Simulation summary

[r²SCAN on HSE06 geometries] monoclinic ZrO2, Nb–C defect pair (Nb_Zr–C_O), charge 0, spin 1/2, on the O site with 4 Zr at a mean 2.21 Å, about C1 symmetry, nucleus: Zr with 6 O at 2.04 to 2.29 Å and 1 C at 2.38 Å, 2.38 Å from the atom with the most spin (remark: not checked against measurements; this charge is never the stable one): quadrupole coupling eQVzz/h of ⁹¹Zr = -21.3 MHz